Computed values

A neutral arsenic antisite on the sulfur site (As_S) in rhombohedral As2SSe2 in R-3m (supercell of 35 atoms) was studied in r²SCAN+D3(BJ), where its mean outward shift of the defect site's first shell of neighbours equals -0.045 Å and its largest shift of a host atom equals 0.319 Å.
tetragonal Sc2AgGa in P4/mmm was studied in HSE06 (remark: doubtful: it includes the strain energy of another functional's geometry), where its formation energy equals -0.49 eV/atom.
Within optB86b-vdW, monoclinic Hf7TiC8 in C2/m is found to have a density of states within about 0.4 eV of the Fermi level of 0.149 states/eV per atom.
O substituting for F (10-fold site) in K2ThF6 in P-62m (16.7% O) was studied in rSCAN, where its net spin moment of the cell equals 1 μB and its largest spin moment on one atom equals 0.741 μB.
Within PBEsol, cubic Mn2RhGa in F-43m (remark: not the ground state) is found to have a lattice constant a of 5.955 Å.
A neutral Sb vacancy (site 3 of 4) in a sheet of Sb4STe5 (20-atom cell) was studied in BLYP (remark: doubtful), where its work function equals 4.90 eV.
Within vdW-DF-C09, tetragonal Co4PtNi15 in P4/mmm is found to have a density of states within about 0.4 eV of the Fermi level of 1.402 states/eV per atom, a spin polarisation near the Fermi level of -65.81 % and a largest spin moment on one atom of 1.649 μB.
Within r2SCAN, a (100)-oriented film of Hf3Si (thickness ≈ 11 Å, Ti substituted for the outermost Hf) is found to have a work function of 3.84 eV.
Within GAM, the (110) face of L21 NbNi2Sn (8.7 Å slab) is found to have a work function of 4.30 eV.
cubic MgPt7 in Fm-3m was studied in r2SCAN, where its density of states within about 0.4 eV of the Fermi level equals 0.982 states/eV per atom.
Within PET-MAD-S 1.6 (machine-learned potential), the (110) face of cubic Ra2LuMoO6 in Fm-3m (5.9 Å slab) is found to have a surface energy of 1.25 J/m2.
Niobium at the mercury position (Nb_Hg) in stannite-type Cu2HgSiTe4 (1/5 substitution) was studied in HSE06 (remark: doubtful: a missing or small moment may come from starting with too little spin, or none), where its net spin moment of the cell equals 1 μB and its largest spin moment on one atom equals 1.336 μB.
orthorhombic Ba2Pt5Au5 in Pmmm was studied in r²SCAN+SOC, where its formation energy equals -0.55 eV/atom.
Within PBEsol, Ga substituting for Sn in SnInO4 in I-4m2 (1 in 5) is found to have a substitution energy of 1.88 eV.
Within HSE06, the (10-11) surface of Ta5Nb2Ni6 in R-3m (4.2 Å film) is found to have a calculated band gap of 0.00 eV.
Hafnium at the zirconium position (Hf_Zr) in tetragonal ZrPt6Sn in P4/mmm (1/4 substitution) was studied in r²SCAN+SOC, where its density of states within about 0.4 eV of the Fermi level equals 0.290 states/eV per atom.
Ge4TeSe3 in R-3m was studied in r²SCAN+rVV10 (remark: doubtful: it includes the strain energy of another functional's geometry), where its formation energy equals -0.16 eV/atom.
A neutral tantalum antisite on the iridium site (Ta_Ir) in tetragonal MgTaIr2 in P4/mmm (32-atom supercell, referenced to the pure elements) was studied in LDA (remark: doubtful: it includes the strain energy of another functional's geometry), where its formation energy equals 1.99 eV.
Within r2SCAN, a neutral vacant titanium site (Va_Ti) (site 3 of 3) in tetragonal Ti5Co4Pd in P4/mmm (40-atom supercell, referenced to the pure elements) (remark: doubtful: it includes the strain energy of another functional's geometry) is found to have a formation energy of 2.12 eV.
tetragonal Ag2CuSbSe4 in I-42m was studied in PBEsol, where its density of states within about 0.2 eV of the Fermi level equals 0.360 states/eV per atom, its shear modulus (Hill average) equals 13.84 GPa, its Young's modulus (Hill average) equals 38.53 GPa, its elastic constant C11 equals 68.64 GPa, its elastic constant C12 equals 51.55 GPa and its elastic constant C13 equals 55.53 GPa.
Within r2SCAN, a neutral vacant indium site (Va_In) (site 3 of 3) in monoclinic In3Ga3As4Sb2 in Pm (24-atom supercell, referenced to the pure elements) (remark: doubtful) is found to have a formation energy of 2.44 eV.
trigonal Sc6SnPbS in P3m1 was studied in AM05 (remark: doubtful: it includes the strain energy of another functional's geometry), where its formation energy equals -0.72 eV/atom.
Within r²SCAN+rVV10, tetragonal NiCu2Si in I-4m2 is found to have a formation energy of -0.19 eV/atom.
monoclinic Au8In in C2/m was studied in HSE12s (remark: doubtful), where its density of states within about 0.2 eV of the Fermi level equals 0.235 states/eV per atom.